Computed values

KH2PO3S (space group Cm); r²SCAN; ΔEf: -1.7 eV atom⁻¹